DFT results

Q: What does r²SCAN+U give for CrSr2O4 in P2_1/m, #11?
A: The E_form is -2.71 eV/atom.

Q: What does HSE06 give for MgSO3 (magnesium sulphite) in R-3, #148?
A: The computed band gap is 6.44 eV.

Q: What does r²SCAN+rVV10 give for U3CeK3Se8 in R-3m, #166?
A: The plasma energy is 0.86 eV, the RMS Fermi velocity is 1.75 ×10⁵ m/s, the electrical resistivity times electron MFP is 121 ×10⁻¹⁶ Ω m², the minimum unscreened plasma frequency is 0.04 eV, the maximum Drude plasma frequency is 1.05 eV and the ρ_0λ along the best axis is 80.7 ×10⁻¹⁶ Ω m².

Task: estimate the r²SCAN result for CdPbSrO4 in P2/m, #10.
Answer: main component V_zz of the EFG tensor at Sr -8.01 ×10²¹ V/m², asymmetry parameter of the electric field gradient at Sr 0.74, unsigned quadrupole coupling constant (QCC) of Sr 59.1 MHz, highest-frequency Sr NQR line 9.39 MHz, main component V_zz of the EFG tensor at Cd 6.10 ×10²¹ V/m² and asymmetry parameter of the electric field gradient at Cd 0.45

Task: estimate the r²SCAN result for Pd5Ba2Si4 in Cmce, #64.
Answer: ε_2 at 3 eV excluding the intraband (Drude) term 8.3 and ε_2 at 5 eV excluding the intraband (Drude) term 6.6

Task: estimate the r²SCAN+U result for perovskite dysprosium orthochromite (remark: 4f levels left out; 4f moments left out).
Answer: ∂E_g/∂p 3.3 meV/GPa, computed bandgap volume deformation potential α_V -0.69 eV, volume dependence of the magnetic moment, ∂ln m/∂ln V 0.26 and modulus of hydrostatic compression 211 GPa

Q: What does r²SCAN give for Ag3Cu7 in P4/mmm, #123?
A: The reflectance at a wavelength of 450 nm is 63 %, the reflectance at a wavelength of 550 nm is 73 %, the reflectance at a wavelength of 633 nm is 82 % and the reflectance at a wavelength of 650 nm is 83 %.

Task: estimate the r²SCAN result for Heusler Pd2TiAl in Fm-3m.
Answer: stiffness coefficient c11 189 GPa, stiffness coefficient c12 163 GPa and stiffness coefficient c44 58.8 GPa

Q: What does r²SCAN give for AuRuY4 in C2/c, #15?
A: The plasma energy is 2.17 eV, the RMS Fermi velocity is 2.33 ×10⁵ m/s, the electrical resistivity times electron MFP is 26.2 ×10⁻¹⁶ Ω m², the minimum unscreened plasma frequency is 2.01 eV, the maximum Drude plasma frequency is 2.40 eV and the ρ_0λ along the best axis is 21.3 ×10⁻¹⁶ Ω m².

Task: estimate the r²SCAN+rVV10 result for C9H7CrO3 in P-1.
Answer: E_form -0.28 eV/atom

Task: estimate the r²SCAN result for BiGaPt2Hf2 in I-42d, #122.
Answer: m_e* in the ab plane 0.63 m₀ and electron effective mass along [001] 1.2 m₀

Q: What does r²SCAN+U+rVV10 give for Rb3MoCl6 in P-31c?
A: The nearest-neighbour Mo–Cl distance is 2.49 angstrom and the nearest-neighbour Rb–Cl distance is 3.20 angstrom.

Task: estimate the r²SCAN result for SrIrZnSn in R3m.
Answer: worst-axis ρ_0λ 98.2 ×10⁻¹⁶ Ω m²

Task: estimate the r²SCAN+SOC result for TlSbO4 in Cmmm, #65.
Answer: SOC-induced valence-band spin splitting 0.00 meV, α (VB spin splitting) 0.00 eV Å, conduction-electron spin splitting 0.00 meV and k-linear conduction-band spin-splitting coefficient 0.00 eV Å

Task: estimate the r²SCAN+rVV10 shifted to the HSE06 gap result for CH3OSCl in P2_1/c, #14.
Answer: RI (λ = 589 nm, ⊥ ab plane) 1.71, index of refraction for b-polarized light (589 nm) 1.75 and refractive index along the a axis at 589 nm 2.06

Q: What does r²SCAN give for Ca2LaGaO in P4/mmm?
A: The L* (CIELAB colour) is 73, the CIELAB a* is 0.00, the CIELAB b* (+ yellow, − blue) is 0.00 and the chroma (C*_ab) is 1.